Calculated properties

## a-InGaZnO4, Zn atom (bonded to 5 O; 3.87 Å from the defect) at an O vacancy (charge +2; the missing O was bonded to 2 In, 1 Ga and 1 Zn; nearest metals Zn at 2.5 Å, In at 2.5 Å, Ga at 2.7 Å, In at 2.8 Å and Zn at 3.1 Å)
HSE06 on r2SCAN geometries results
remark: such values missed their lab check; a learned potential made the glass
⁶⁷Zn NMR quadrupolar coupling parameter C_Q: 39.0 MHz

## amorphous In-Ga-Zn-O (In:Ga:Zn = 3:1:2), Zn atom (bonded to 4 O at 1.94 to 2.07 Å), defect-free quenched configuration #6
HSE06 on r2SCAN geometries results
remark: such values missed their lab check; a learned potential made the glass
⁶⁷Zn NMR quadrupolar coupling parameter C_Q: -15.9 MHz